Simulation summary

Ca1 Pd2 Sn1(100) slab (Pna21, orthorhombic), 11.2 Å film / LDA (remark: doubtful: it includes the strain energy of another functional's geometry) / E_surf: 1.22 J/m^2
Nb1 Rh1 Sb1(110) slab (F-43m, cubic), 10.9 Å film / MACE-MPA-0 (machine-learned potential) / E_surf: 1.38 J/m^2
hcp Al (P63/mmc), (10-11) surface, 19.6 Å film / HSEsol (remark: doubtful: it includes the strain energy of another functional's geometry) / E_surf: 0.97 J/m^2; vs observed: Al (Fm-3m): mean surface energy = 0.98 J/m²
Au2 Ga2 Sb1(0001) slab (P63/mmc, hexagonal), 19.2 Å film / PET-OMat-S (machine-learned potential) / E_surf: 0.46 J/m^2
Ni1 Ru4 Y5(101) slab (P4/mmm, tetragonal), 9.9 Å film / MACE-MPA-0 (machine-learned potential) / E_surf: 1.60 J/m^2
SnGe3 (R-3), (11-20) surface, 10.3 Å film / HISS (remark: doubtful: it includes the strain energy of another functional's geometry) / E_surf: 0.76 J/m^2
tetragonal VIr(101) slab, 17.4 Å film / HSE (remark: doubtful: it includes the strain energy of another functional's geometry) / E_surf: 2.04 J/m^2
CsSnFBr2 (P21/m), (010) surface, 6.6 Å film / r2SCAN+D3(BJ)+SOC (remark: doubtful: it includes the strain energy of another functional's geometry) / E_surf: 0.26 J/m^2